| crystal | symmetry | case | theory | density of states N(E) averaged over approximately E_F ± 0.2 eV [states/eV per atom] |
|---|---|---|---|---|
| BaAg₂PbSSe₃ | Cm | - | SCAN | 0.544 |
| HfSnS₂Te₂ | P3̄m1 | (0001) in-plane biaxial strain of +1% | HSE06+D3(BJ) | 0.126 |